DFT results

According to DFT (PBEsol), rhombohedral Sn7Se5Te2 (R-3m) ([0001], [1-100] shear strain component = +1.12%) has a total energy per atom referenced to zero strain of 0.541 meV per atom and a shearing stress of 0.556 GPa. According to DFT (PBEsol), kesterite CZTSe ([100], [001] shear strain component = +3%) has a total energy per atom referenced to zero strain of 2.238 meV per atom and a shearing stress of 1.062 GPa. According to SevenNet-0 (machine-learned potential), monoclinic TiMnO4 (P21/c) (+1% equibiaxial strain in (001)) has a total energy per atom referenced to zero strain of 1.702 meV per atom and a mean in-plane stress σ∥ (positive = tensile) of 2.600 GPa. According to MACE-MPA-0 (machine-learned potential), trigonal RbCdSbCl6 (P312) (+1.2% equibiaxial strain in (0001)) has a total energy per atom referenced to zero strain of 0.873 meV per atom and a mean in-plane stress σ∥ (positive = tensile) of 0.337 GPa. According to PET-OMat-S (machine-learned potential), RuCo2Ni (Cm) (+4.5% biaxial strain in the (010) plane) has a total energy per atom referenced to zero strain of 48.78 meV per atom and a mean in-plane stress σ∥ (positive = tensile) of 14.20 GPa. According to SevenNet-0 (machine-learned potential), orthorhombic Ti5Nb (Amm2) (-3% [001] uniaxial strain) (remark: doubtful) has a total energy per atom referenced to zero strain of 1.293 meV per atom and a uniaxial tensile stress (negative in compression) of -0.739 GPa. At the DFT (PBEsol) level, orthorhombic copper gallium oxide (CuGaO2) (Pna21) (-2.4% equibiaxial strain in (010)) shows a total energy per atom referenced to zero strain of 5.661 meV per atom and a mean in-plane stress σ∥ (positive = tensile) of -3.026 GPa. According to SevenNet-l3i5+D3(BJ) (machine-learned potential), cubic ordered HgS0.25Te0.75 (P-43m) ((001) biaxial strain, ε∥ = +1.5%, ε⊥ = 0) has a total energy per atom referenced to zero strain of 3.734 meV per atom and a mean in-plane stress σ∥ (positive = tensile) of 1.173 GPa. According to PET-OMat-S (machine-learned potential), rhombohedral La4Ti3O12 (R-3) (-0.8% equibiaxial strain in (0001)) has a total energy per atom referenced to zero strain of 1.605 meV per atom and a mean in-plane stress σ∥ (positive = tensile) of -2.573 GPa. According to CHGNet 0.3.0 (machine-learned potential), K2Cd2STeSe (Cm) (-1.5% biaxial strain in the (001) plane) has a total energy per atom referenced to zero strain of 0.709 meV per atom and a mean in-plane stress σ∥ (positive = tensile) of -0.228 GPa. At the MACE-MPA-0 (machine-learned potential) level, tetragonal NbCo4Al3 (I4/mmm) (-1% equibiaxial strain in (001)) shows a total energy per atom referenced to zero strain of 1.125 meV per atom and a mean in-plane stress σ∥ (positive = tensile) of -1.420 GPa. At the MACE-MPA-0 (machine-learned potential) level, tetragonal Mn2CoGe (P4/mmm) ((001) biaxial strain, ε∥ = +3%, ε⊥ = 0) shows a total energy per atom referenced to zero strain of 17.23 meV per atom and a mean in-plane stress σ∥ (positive = tensile) of 7.037 GPa. According to PET-OMat-S (machine-learned potential), WCu3 (Fm-3m) (-2.4% biaxial strain in the (001) plane) has a total energy per atom referenced to zero strain of 2.800 meV per atom and a mean in-plane stress σ∥ (positive = tensile) of -1.170 GPa. According to SevenNet-l3i5 (machine-learned potential), rhombohedral Rb3SbF6 (R3) ((0001) biaxial strain, ε∥ = +2%, ε⊥ = 0) has a total energy per atom referenced to zero strain of 3.808 meV per atom and a mean in-plane stress σ∥ (positive = tensile) of 1.311 GPa. At the PET-OMat-S (machine-learned potential) level, CaNbVO6 (Cm) (+1.5% shear strain between [010] and [100]) shows a total energy per atom referenced to zero strain of 0.455 meV per atom and a shearing stress of 0.700 GPa. At the DFT (PBEsol) level, orthorhombic Ba2WO5 (Pnma) (+0.5% equibiaxial strain in (001)) shows a total energy per atom referenced to zero strain of 0.252 meV per atom and a mean in-plane stress σ∥ (positive = tensile) of 0.771 GPa. At the PET-OMat-S (machine-learned potential) level, orthorhombic TiZr2C2 (Immm) (+2% equibiaxial strain in (001)) shows a total energy per atom referenced to zero strain of 12.74 meV per atom and a mean in-plane stress σ∥ (positive = tensile) of 6.604 GPa. According to MACE-MPA-0 (machine-learned potential), tetragonal silver lanthanum tungstate (LaAgW2O8) (I-4) (+1.5% [110] uniaxial strain) has a total energy per atom referenced to zero strain of 0.277 meV per atom and a uniaxial tensile stress (negative in compression) of 0.236 GPa. According to DFT (r2SCAN), orthorhombic ordered SnSe0.75Te0.25 (Cmmm) (-2.4% equibiaxial strain in (010)) has a total energy per atom referenced to zero strain of 15.63 meV per atom and a mean in-plane stress σ∥ (positive = tensile) of -3.891 GPa. According to Stillinger-Weber (force field), Hg2Cd3S4Te (R3m) (+1.5% biaxial strain in the (10-10) plane) has a total energy per atom referenced to zero strain of 3.875 meV per atom and a mean in-plane stress σ∥ (positive = tensile) of 1.557 GPa. According to EAM (force field), orthorhombic TiCo6Al6 (Immm) (+1% equibiaxial strain in (001)) (remark: doubtful: it relaxed to a cell whose proportions differ from the given one's by over 8%) has a total energy per atom referenced to zero strain of 1.145 meV per atom and a mean in-plane stress σ∥ (positive = tensile) of 1.230 GPa. At the SG4 level, SrSi2-type barium disilicide (-1.2% equibiaxial strain in (001)) shows a total energy per atom referenced to zero strain of 2.128 meV per atom and a mean in-plane stress σ∥ (positive = tensile) of -1.136 GPa. At the PET-OMat-S (machine-learned potential) level, trigonal Sc3UCo6Ge2 (P3m1) ((0001) biaxial strain, ε∥ = +3%, ε⊥ = 0) shows a total energy per atom referenced to zero strain of 23.36 meV per atom and a mean in-plane stress σ∥ (positive = tensile) of 8.162 GPa. According to PET-OMAD-S (machine-learned potential), monoclinic Rh2Pt5 (C2/m) (-1% [100] uniaxial strain) has a total energy per atom referenced to zero strain of 1.034 meV per atom and a uniaxial tensile stress (negative in compression) of -2.288 GPa.